At the RPBE//rev-vdW-DF2 level, single H atom on the Ru(10-15) surface bearing 2.4 MeC(NMe)2 per nm² (1.69 nm² cell, Me-amd: N,N'-dimethylacetamidinate) (remark: the same calculation in rev-vdW-DF2 missed its lab check on clean surfaces) shows an energy of formation from H2(g) of -0.41 eV.
At the HSE06 ΔSCF on r2SCAN+rVV10 geometries level, a C atom (in C2H5; bonded to 3 H and C) of reacted GaEt3 (split into C4H10Ga (on Al and N) and C2H5 (on Al)) on bare AlN(10-10) surface (adsorbate coverage of 1.08 per nm²) (remark: its lab check passed, but had no case like this; other products may be lower) shows a C 1s binding energy (referenced to the vacuum level of the adsorbate-free surface, calibrated to one measured line) of 289.29 eV.
According to HSE06 hybrid DFT, C on O's site in ceria (CeO2) in Fm-3m (with the pure elements as reservoirs) (remark: an unsure finite-size correction; not checked against measurements) has a ΔHf (EF = E_VBM + Eg/2) of 0.70 eV, an equilibrium charge state for a mid-gap Fermi level of 6 e and an E_form at the VBM (q = +6) of -10.18 eV.
According to rev-vdW-DF2, Ni(dmap) adsorbed on Al-terminated Ni2Al3(10-11) (dmap: 1-dimethylamino-2-propoxide) has an adsorbate net charge from Bader charge analysis of -2.59 e, an adsorbate-induced work function change, one adsorbate per 1.21 nm² of -1.04 eV and a highest adsorbate normal-mode frequency (harmonic approximation) of 3042 cm^-1.
At the ωB97M-V//ωB97X-D3(BJ) level, the gas-phase protolysis Ti(CH3)2Cp2 + HCl → Ti(CH3)2CpCl + CpH (remark: this method missed its lab check on activation energies; a lower saddle may exist) shows a 298 K activation enthalpy for the singlet channel measured from the separated-reactant asymptote of 137.2 kJ/mol.
According to RPBE on rescaled r2SCAN geometries, P_i migration in NbSi2 in P6_222 (along the migration path, P displaces a host Si atom and occupies its site) (remark: not checked against measurements) has an Em (3D diffusion, without ZPE) of 0.77 eV and a migration energy Em for three-dimensional diffusion including r2SCAN ZPE of 0.75 eV.
At the ωB97M-V/SMD//B3LYP-D4 level, the first intermediate in the aqueous cleavage of the Si-Si bond of Si(OH)3-SiH2PH2 (a cluster model of phosphorus-doped silicon) by water (3 further explicit waters, in pure water, associative path; at this point: adduct) shows a Si–Si(leaving group) Wiberg bond index of 0.87, a partial charge on the central Si from IAO population analysis of 1.53 e and a partial charge on the leaving silicon from intrinsic atomic orbital analysis of 0.27 e.
According to RPBE-D3//r2SCAN+rVV10, adsorbed SiH2I2 on a bare β-Si3N4 (0001) surface (molecularly adsorbed at 0.67 per nm²) (remark: not checked against measurements; the surface is metastable, as it has a lower form; at best metastable, as a reacted form is lower in r2SCAN+rVV10) has an adsorption energy E_ads (negative = exothermic) of -1.33 eV.
At the rev-vdW-DF2//r2SCAN+rVV10 level, the etch step *ZrBr2 + HBr(g) → *ZrBr2-Br + H (on 1 O), where Br is shared with Zr (HBr splitting its H-Br bond; once the site has reacted with 2 HBr) on clean monoclinic ZrO2(001) surface (1.07 nm² surface cell) (remark: not checked against measurements; other bonds change too; the product isn't quite the equation's; the surface is metastable, as it has a lower form) shows a reaction energy from separated reactants to product of 0.70 eV.
According to optB88-vdW//rev-vdW-DF2, SiHI2 adsorbed on the N(CH3)2-precovered Si-terminated TaSi2(10-12) surface (3.9 N(CH3)2/nm²) (surface cell area 1.53 nm²) (remark: the same calculation in rev-vdW-DF2 missed its lab check on clean surfaces; the layer rearranges into a higher form than its reference, and a lower one may exist; an adsorbed state may be short-lived) has a change in adsorption energy relative to the clean surface (positive = weaker binding) of 1.06 eV.
According to r2SCAN on HSE06 geometries, W_Ge in diamond-cubic Ge in Fd-3m (at the measured lattice, charge 0, spin 1, about Td symmetry, nucleus: W with 4 Ge at 2.48 Å, part of the defect and with the most spin) (remark: transition-metal guests' couplings missed their lab check; the orbital term is left out, and may be large; the isotropic part lacks core polarization; in a test radical the isotropic part was over 25% off the all-electron value) has an anisotropic ¹⁸³W hyperfine coupling constant b (A∥ = a + 2b) of 0.00 MHz.
At the r2SCAN+rVV10 level, Ir_Mg in ordered Mg0.5Zn0.5Se in P-4m2 (alloy with an ordered atomic arrangement) shows a Bader charge on Ir for defect charge state q = +2 of 0.32 e, a Bader charge on Ir for defect charge state q = +1 of 0.30 e, a Bader charge on Ir for defect charge state q = 0 of 0.24 e and a Bader charge on Ir for defect charge state q = -1 of -0.01 e.
At the r2SCAN+rVV10 level, the band of the symmetric C-H stretch of CH3 bonded to N (5 modes per cell) at the reacting site after the step La-O-H* + Hf(NMe2)4 → La-O-Hf(NMe2)3* + HNMe2 (earlier: LaCp3 binds at O-H and loses Cp as CpH, then H2O replaces the grafted group's Cp with OH, releasing CpH (twice)) on α-cristobalite SiO2(101) with 4.9 single silanols per nm² (1.6 nm² cell) (remark: other bonds also changed, which the equation doesn't show; the product may have lower forms) shows an average length of the stretching bonds of 1.102 Å and a Cartesian force constant of the bonded pair projected onto the bond axis of 27.2 eV/Å².
According to HSE06 + transition-state theory with r2SCAN prefactors, hydrogen interstitial (H_i) in amorphous In-Zn oxide with In:Zn = 2:1 (structure 5, 168 atoms per cell) (remark: a learned potential made the glass; the activation energy is too high, to judge by measurements) has a log D0 (base 10, D0 in cm²/s) from the Arrhenius relation D = D0 exp(-Ea/kT), q = +1, 100 to 400 °C of -0.9.
According to r2SCAN + defect scattering theory, the (N_i–v_Li) defect complex in LiAl in Fd-3m (in a hole beside the vacant site) (remark: not checked against measurements; less reliable, as a host atom has left its site) has a residual resistivity per atomic percent in the dilute limit of 64.1 μΩ cm per at.%.
At the ωB97X-D3(BJ) level, the gas-phase protolysis WH2Cp2 + CH3SH → WH(CH3S)Cp2 + H2 shows a length of the newly formed W–S bond in the first product of 2.44 Å, a Mayer bond order of the new W-S bond in the first product of 0.99, a first product's Hirshfeld charge on tungsten of 0.24 e, a H–H bond distance (new bond, second product) of 0.76 Å and a Mayer bond order (MBO) of the H–H bond formed in the second product of 1.00.
At the DD-r2SCAN level, Cl on C's site in C in Fd-3m (net spin 2 μB at charge -1 and 1 μB at charge -2) shows a mass-weighted atomic displacement between the relaxed -1 and -2 charge states of 0.53 amu^½ Å and a max. atomic displacement, -1/-2 of 0.06 Å.
According to r2SCAN meta-GGA, the perfect screw dislocation in GaAs in F-43m (Burgers vector 1/2⟨110⟩, line along ⟨110⟩, lowest core structure found, dipole array with cores 20 Å apart) (remark: the same calculation in HSE06 missed its lab check) has a highest occupied electronic state referenced to the bulk valence band edge (bulk Eg = 0.96 eV) of 0.12 eV and a LUMO energy above the bulk valence-band edge, with a bulk bandgap of 0.96 eV of 0.83 eV.
At the r2SCAN+rVV10//rev-vdW-DF2 level, Al(CH3CH(CH2)CH3)2(CH3) adsorbed on Al-terminated D023-ZrAl3(110) (remark: the same calculation in rev-vdW-DF2 missed its lab check on binding energies; some starts fell apart, so it may be short-lived) shows a harmonic free energy of adsorption at 10 Pa and 200 °C of -0.07 eV, a harmonic free energy of adsorption at 10 Pa and 300 °C of 0.25 eV and a harmonic free energy of adsorption at 10 Pa and 400 °C of 0.57 eV.
At the DD-RSH-CAM level, Sn_Ge in ordered GeSe0.25S0.75 in P-1 (chemically ordered alloy, 2i site, 3 S neighbors, mean bond length 2.44 Å) shows a sole stable charge state of 0.00 e.
At the r2SCAN molecular dynamics level, a recoiling As atom in AlAs in F-43m (bonded to 4 Al, 144-atom cell at 0 K, kicked about 3° off [110], 33° from pointing at a bonded neighbour, on a line that passes 0.2 Å from the As atom 4.0 Å ahead) shows a max. KE of any other atom (E_PKA = 6.91 eV) of 1.6 eV, a max. KE of any other atom (E_PKA = 8.29 eV) of 2.0 eV, a max. KE of any other atom (E_PKA = 9.95 eV) of 2.3 eV, a max. KE of any other atom (E_PKA = 11.9 eV) of 2.8 eV, a max. KE of any other atom (E_PKA = 14.3 eV) of 3.3 eV and a max. KE of any other atom (E_PKA = 17.2 eV) of 3.8 eV.
According to optB88-vdW//rev-vdW-DF2, Rh(hfac)(CO)* → Rh(CO)* + hfac* on the Rh(100) surface (hfac: hexafluoroacetylacetonate) (remark: the same calculation in rev-vdW-DF2 missed its lab check) has an Ea from the adsorbed reactant of 1.17 eV.
At the rev-vdW-DF2 level, a bilayer of BiTeCl (Te-Bi-Cl from the bottom) on BiTeCl (Cl-Bi-Te from the bottom) in AcB AcB stacking (sites labeled bottom to top, uppercase for anions and lowercase for cations) (remark: not checked against measurements) shows a VBM relative to the vacuum level above of -6.514 eV and an EC − E_vac,top of -5.302 eV.
According to optB88-vdW//rev-vdW-DF2, Co(tmeda)(C2H4)Cl adsorbed on Co(0001) (tmeda: tetramethylethylenediamine) (remark: the same calculation in rev-vdW-DF2 missed its lab check; a bond is so stretched that an adsorbate may be little more than its pieces; some starts fell apart, so it may be short-lived) has a formation energy E_f with respect to solid cobalt and gaseous CH4, NH3, HCl and H2 of 5.08 eV.
At the HISS level, the complex of a regular Ge–Ge bond and added H close to the Ge(001)–GeO2 interface (structural model 2) (0.0 Å from interface 1 on the Ge side) (remark: one site in one model; the passivant doesn't stay bonded at the defect; not checked against measurements) shows a BE relative to gas-phase atomic H (EF − EV = 0 in Ge, positive = favorable binding) of 2.74 eV, an energy gained on binding a free hydrogen atom when the Fermi level lies at germanium mid-gap of 2.28 eV and a BE relative to gas-phase atomic H (EC − EF = 0 in Ge, positive = favorable binding) of 1.82 eV.
At the r2SCAN ΔSCF on r2SCAN+rVV10 geometries level, a surface Hf atom (bonded to 4 O and 2 F, and to O of the adsorbate; 1.0 Å below the adsorbate-free surface's top heavy atom) beside intact adsorbed RuO4 on fluorinated m-HfO2(001) with 7.6 bridging F/nm² (adsorbate coverage of 0.95 per nm²) (remark: its lab check passed, but had no case like this; one of several forms of this termination; the surface is metastable, as it has a lower form; its calibration, in a metal, may not carry over; less sure for a transition metal in a compound) shows a Hf 4f7/2 binding energy (referenced to the vacuum level of the adsorbate-free surface, calibrated to one measured line) of 22.70 eV.
At the HSE06 on r2SCAN geometries level, a Zn atom (bonded to 4 O; 3.04 Å from the defect) at interstitial H (charge +1; as a hydroxyl; nearest metals Ga at 2.2 Å, Zn at 2.4 Å, Zn at 2.6 Å, Ga at 2.9 Å and In at 2.9 Å) in non-crystalline In–Ga–Zn oxide with [In]:[Ga]:[Zn] = 2:1:3 (remark: such values missed their lab check; a learned potential made the glass) shows a zinc-67 quadrupolar coupling C_Q of -19.1 MHz.
At the PBEsol on r2SCAN geometries level, Mn_B in TiB2 in P6/mmm (chemical potentials bounded by the elemental phases or spontaneous vacancy formation, competing compounds not considered) (remark: not checked against measurements; may not be converged with the cell's size) shows a Mn impurity formation energy in the Ti-rich limit, referenced to bulk Mn of 4.36 eV and a Mn impurity formation energy in the B-rich limit, referenced to bulk Mn of 6.05 eV.
At the rev-vdW-DF2 level, AlH(CH3) adsorbed on Al/Ni-terminated NiAl(110) precovered with 1.2 iPr-amd per nm² (1.64 nm² cell, iPr-amd: N,N'-diisopropylacetamidinate) shows a d(Al_ads–Ni_surf), shortest of 2.34 Å, a nearest-neighbour distance from adsorbate Al to surface Al of 2.80 Å, a d(H_ads–Ni_surf), shortest of 1.55 Å, an aluminum–carbon bond length in the adsorbate of 1.97 Å, a carbon–hydrogen bond length in the adsorbate of 1.10 Å and an aluminum–hydrogen bond length in the adsorbate of 1.88 Å.
At the r2SCAN+rVV10 level, a shorted capacitor of polar (Pca21) Hf0.5Zr0.5O2 (001) between CoAl(110) electrodes (8 cation planes thick, ordered alloy, CsCl-type CoAl strained to fit the film, abrupt single-domain model, polarization counted from cubic fluorite, polarized from bottom to top, with one O vacancy in the outermost layer at the bottom interface, one per 79 Å², neutral cell, planes counted from the interface that the polarization points away from) (remark: not checked against measurements; the electrode is strained by up to 6.9%) shows a ΔE_band relative to EF at cation plane no. 7 (defective − defect-free) of 0.02 eV and a ΔE_band relative to EF at cation plane no. 8 (defective − defect-free) of 0.00 eV.
At the B2GP-PLYP-D3(BJ)//ωB97X-D3(BJ) level, the gas-phase ion-pair formation e⁻ + Rh(CO)(NH3) → Rh(NH3)⁻ (as loosely held pieces) + CO⁺ + e⁻ (remark: not checked against measurements) shows a thermochemical threshold Eth(0 K) of 16.61 eV.
According to rev-vdW-DF2, an ordered monolayer of the thiol C11H22S (R-SH → RS* + ½ H2, R = undec-10-enyl) on Ir(111) (clean surface) (packing density 4.49 molecules/nm², 2 per supercell) (remark: this kind of calculation missed its lab check; such tilts were far too large) has an avg. tail tilt vs. surface normal of 38.5 °.